Calculated properties

a single Ta adatom on Cu(100) under 3% of biaxial tension / transition-state theory on PBEsol with r²SCAN+rVV10's prefactor (remark: not checked against measurements; the adatom is metastable, as it's lower once it enters or rearranges the surface; functionals disagree on its spin; the prefactor is assumed, and may be tenfold off) / rate per path of exchange with a surface atom (25 °C) 4.9e+08 s⁻¹ / rate per path of exchange with a surface atom (100 °C) 2.7e+09 s⁻¹ / rate per path of exchange with a surface atom (250 °C) 1.9e+10 s⁻¹ / rate per path of exchange with a surface atom (400 °C) 5.5e+10 s⁻¹
adsorbed Ti monomer on Al(111) stretched biaxially by 1.5% / transition-state theory on PBEsol with r²SCAN+rVV10's prefactor (remark: not checked against measurements; the prefactor is assumed, and may be tenfold off) / rate per path of exchange with a surface atom (25 °C) 250000 s⁻¹ / rate per path of exchange with a surface atom (100 °C) 6.6e+06 s⁻¹ / rate per path of exchange with a surface atom (250 °C) 2.8e+08 s⁻¹ / rate per path of exchange with a surface atom (400 °C) 2.2e+09 s⁻¹
single Ge adatom on the Mg(0001) surface / transition-state theory on PBEsol with r²SCAN+rVV10's prefactor (remark: the same calculation in r2SCAN+rVV10 missed its lab check on barriers; the prefactor is assumed, and may be tenfold off) / rate per path of exchange with a surface atom (25 °C) 1.9e+06 s⁻¹ / rate per path of exchange with a surface atom (100 °C) 3.2e+07 s⁻¹ / rate per path of exchange with a surface atom (250 °C) 8.2e+08 s⁻¹ / rate per path of exchange with a surface atom (400 °C) 5e+09 s⁻¹
single Ir adatom on the Au(100) surface / transition-state theory on r²SCAN+rVV10 (remark: this method missed its lab check on barriers; the adatom is metastable, as it's lower once it enters or rearranges the surface; functionals disagree on its spin; the prefactor is assumed, and may be tenfold off; only a scale, as the barrier is under 3 kT) / rate per path of exchange with a surface atom (400 °C) 2.9e+11 s⁻¹
single Bi adatom on the Rh(110) surface / transition-state theory on RPBE with PBEsol's prefactor (remark: the same calculation in r2SCAN+rVV10 missed its lab check on barriers; the prefactor is assumed, and may be tenfold off) / rate per path of exchange with a surface atom (25 °C) 6.3e-06 s⁻¹ / rate per path of exchange with a surface atom (100 °C) 0.019 s⁻¹ / rate per path of exchange with a surface atom (250 °C) 170 s⁻¹ / rate per path of exchange with a surface atom (400 °C) 26000 s⁻¹
single Si adatom on the Ag(110) surface / transition-state theory on r²SCAN+rVV10 (remark: this method missed its lab check on barriers; the prefactor is assumed, and may be tenfold off) / rate per path of exchange with a surface atom (25 °C) 5.6e+07 s⁻¹ / rate per path of exchange with a surface atom (100 °C) 5.2e+08 s⁻¹ / rate per path of exchange with a surface atom (250 °C) 6.6e+09 s⁻¹ / rate per path of exchange with a surface atom (400 °C) 2.7e+10 s⁻¹
single Mg adatom on the Pd(100) surface / transition-state theory on RPBE with PBEsol's prefactor (remark: the same calculation in r2SCAN+rVV10 missed its lab check on barriers; the slab's magnetism may be an artefact; the prefactor is assumed, and may be tenfold off) / rate per path of exchange with a surface atom (25 °C) 0.097 s⁻¹ / rate per path of exchange with a surface atom (100 °C) 56 s⁻¹ / rate per path of exchange with a surface atom (250 °C) 78000 s⁻¹ / rate per path of exchange with a surface atom (400 °C) 4.3e+06 s⁻¹
single Al adatom on the Nb(100) surface / transition-state theory on PBEsol with r²SCAN+rVV10's prefactor (remark: the same calculation in r2SCAN+rVV10 missed its lab check on barriers; the prefactor is assumed, and may be tenfold off) / rate per path of exchange with a surface atom (25 °C) 1.1e-09 s⁻¹ / rate per path of exchange with a surface atom (100 °C) 2.6e-05 s⁻¹ / rate per path of exchange with a surface atom (250 °C) 2.6 s⁻¹ / rate per path of exchange with a surface atom (400 °C) 1500 s⁻¹
single Zn adatom on the Mo(100) surface / transition-state theory on PBEsol (remark: the same calculation in r2SCAN+rVV10 missed its lab check on barriers; the prefactor is assumed, and may be tenfold off) / rate per path of exchange with a surface atom (25 °C) 3e-10 s⁻¹ / rate per path of exchange with a surface atom (100 °C) 8.6e-06 s⁻¹ / rate per path of exchange with a surface atom (250 °C) 1.1 s⁻¹ / rate per path of exchange with a surface atom (400 °C) 700 s⁻¹
single Ta adatom on the Ir(100) surface / transition-state theory on RPBE with r²SCAN+rVV10's prefactor (remark: the same calculation in r2SCAN+rVV10 missed its lab check on barriers; the prefactor is assumed, and may be tenfold off) / rate per path of exchange with a surface atom (25 °C) 2.7e-07 s⁻¹ / rate per path of exchange with a surface atom (100 °C) 0.0017 s⁻¹ / rate per path of exchange with a surface atom (250 °C) 37 s⁻¹ / rate per path of exchange with a surface atom (400 °C) 9300 s⁻¹
single Fe adatom on the Zn(0001) surface / transition-state theory on PBEsol with r²SCAN+rVV10's prefactor (remark: the same calculation in r2SCAN+rVV10 missed its lab check on barriers; the prefactor is assumed, and may be tenfold off) / rate per path of exchange with a surface atom (25 °C) 150 s⁻¹ / rate per path of exchange with a surface atom (100 °C) 17000 s⁻¹ / rate per path of exchange with a surface atom (250 °C) 3.8e+06 s⁻¹ / rate per path of exchange with a surface atom (400 °C) 7.7e+07 s⁻¹
single Rh adatom on the Pt(100) surface / transition-state theory on r²SCAN+rVV10 (remark: this method missed its lab check on barriers; functionals disagree on its spin; the prefactor is assumed, and may be tenfold off) / rate per path of exchange with a surface atom (25 °C) 19000 s⁻¹ / rate per path of exchange with a surface atom (100 °C) 860000 s⁻¹ / rate per path of exchange with a surface atom (250 °C) 6.6e+07 s⁻¹ / rate per path of exchange with a surface atom (400 °C) 7.3e+08 s⁻¹